First-principles data

According to Stillinger-Weber (force field), Cd3S2Te (space group I-4m2, #119) has an isotropic shear modulus μ (Hill approximation) of 30.23 GPa, a Young's modulus (Voigt–Reuss–Hill average) of 76.25 GPa, an elastic tensor component C11 of 90.27 GPa, an elastic tensor component C12 of 28.32 GPa, an elastic tensor component C13 of 38.29 GPa and an elastic tensor component C33 of 88.85 GPa. According to MACE-MPA-0 (machine-learned potential), TmLa (space group P-6m2) has an isotropic shear modulus μ (Hill approximation) of 15.04 GPa, a Young's modulus (Voigt–Reuss–Hill average) of 39.41 GPa, an elastic tensor component C11 of 51.23 GPa, an elastic tensor component C12 of 26.06 GPa, an elastic tensor component C13 of 22.15 GPa and an elastic tensor component C33 of 70.34 GPa. At the Stillinger-Weber (force field) level, ZnCdS2 (space group P-4m2, #115) (in the unit cell of CdZnSe2) shows an isotropic shear modulus μ (Hill approximation) of 36.22 GPa, a Young's modulus (Voigt–Reuss–Hill average) of 88.32 GPa, an elastic tensor component C11 of 106.9 GPa, an elastic tensor component C12 of 20.17 GPa, an elastic tensor component C13 of 32.43 GPa and an elastic tensor component C33 of 88.47 GPa. According to SevenNet-l3i5+D3(BJ) (machine-learned potential), LiRbClBr (space group R3m, #160) has an isotropic shear modulus μ (Hill approximation) of 6.81 GPa, a Young's modulus (Voigt–Reuss–Hill average) of 18.55 GPa, an elastic tensor component C11 of 25.42 GPa, an elastic tensor component C12 of 20.50 GPa, an elastic tensor component C13 of 16.59 GPa and an elastic tensor component C33 of 48.69 GPa. According to SevenNet-0 (machine-learned potential), Ni2Zr3PdSi3 (space group P3m1, #156) has an isotropic shear modulus μ (Hill approximation) of 20.56 GPa, a Young's modulus (Voigt–Reuss–Hill average) of 58.73 GPa, an elastic tensor component C11 of 165.9 GPa, an elastic tensor component C12 of 130.1 GPa, an elastic tensor component C13 of 127.2 GPa and an elastic tensor component C33 of 138.0 GPa. According to r²SCAN, CSiO4 (space group F-43m) has an isotropic shear modulus μ (Hill approximation) of 76.98 GPa, a Young's modulus (Voigt–Reuss–Hill average) of 203.8 GPa, an elastic tensor component C11 of 253.5 GPa, an elastic tensor component C12 of 161.9 GPa and an elastic tensor component C44 of 109.0 GPa. According to GGA-PBEsol, AlIn2LuO6 (space group R3, #146) has an isotropic shear modulus μ (Hill approximation) of 74.95 GPa, a Young's modulus (Voigt–Reuss–Hill average) of 196.1 GPa, an elastic tensor component C11 of 313.3 GPa, an elastic tensor component C12 of 155.8 GPa, an elastic tensor component C13 of 106.2 GPa and an elastic tensor component C33 of 216.3 GPa. At the SevenNet-l3i5 (machine-learned potential) level, In3P2As (space group P3m1, #156) shows an isotropic shear modulus μ (Hill approximation) of 29.19 GPa, a Young's modulus (Voigt–Reuss–Hill average) of 74.42 GPa, an elastic tensor component C11 of 96.52 GPa, an elastic tensor component C12 of 36.36 GPa, an elastic tensor component C13 of 31.66 GPa and an elastic tensor component C33 of 103.2 GPa.